Within SG4, Li1 Te2 Y1 in #164 is found to have a hole mass (harmonic mean over directions) of 0.294 m_e, a shear modulus (Hill average) of 25.86 GPa, a Young's modulus (Hill average) of 62.37 GPa, an elastic constant C11 of 73.95 GPa and an elastic constant C12 of 24.67 GPa.
Ba2CN2F2 in P-3m1 was studied in r²SCAN (remark: doubtful: two programs disagree under PBEsol), where its hole mass (harmonic mean over directions) equals 7.744 m_e.
RbAlSi in P-6m2 was studied in AM05, where its hole mass (harmonic mean over directions) equals 0.248 m_e, its shear modulus (Hill average) equals 23.08 GPa, its Young's modulus (Hill average) equals 56.38 GPa, its elastic constant C11 equals 102.2 GPa and its elastic constant C12 equals 32.51 GPa.
Within PBEsol, H1 I1 Rb2 Se1 in #11 is found to have a hole mass (harmonic mean over directions) of 1.424 m_e, a shear modulus (Hill average) of 4.73 GPa, a Young's modulus (Hill average) of 12.41 GPa, a Poisson's ratio (Hill average) of 0.311 and a longitudinal speed of sound in a polycrystal of 2.228 km/s.
Within r2SCAN+D3(BJ)-ATM, Ba3 Hf1 O9 Ti2 in #164 is found to have a hole mass (harmonic mean over directions) of 1.233 m_e and a highest zone-centre vibration of the computed cell of 785.5 cm⁻¹.
Within optB86b-vdW, Ag2 Ge1 S4 Sr1 in #23 is found to have a hole mass (harmonic mean over directions) of 0.391 m_e.
Fr1 Hg1 Li1 S2 in #119 was studied in PBEsol+SOC, where its hole mass (harmonic mean over directions) equals 0.465 m_e.
Mg2PbZnSe4 in I-42m was studied in GLLB-SC, where its hole mass (harmonic mean over directions) equals 0.820 m_e.
Ge1 I2 S1 Sr4 in #10 was studied in r²SCAN (remark: doubtful), where its hole mass (harmonic mean over directions) equals 0.416 m_e.
Within r²SCAN, Al5 As4 In1 P2 in #156 is found to have a hole mass (harmonic mean over directions) of 0.353 m_e.
Pb3 S5 Zn2 in #12 was studied in PBEsol, where its hole mass (harmonic mean over directions) equals 0.255 m_e, its shear modulus (Hill average) equals 17.77 GPa, its Young's modulus (Hill average) equals 45.30 GPa, its Poisson's ratio (Hill average) equals 0.275 and its longitudinal speed of sound in a polycrystal equals 3.025 km/s.
S2 Te1 Zn3 in #24 was studied in TM, where its hole mass (harmonic mean over directions) equals 0.520 m_e.